isolated HF molecule on unsupported graphene with a V_6 pore (one hexagon removed) lined by 6 O atoms in place of C
functional: r2SCAN+rVV10
zero-point energy correction at the permeation transition state relative to the free gas: 0.068 eV

single CH4 molecule on freestanding monolayer h-BN with a pore formed by removing one N atom and its three neighbors and replacing the 6 edge atoms with O
functional: r2SCAN+rVV10
zero-point energy correction at the permeation transition state relative to the free gas: 0.158 eV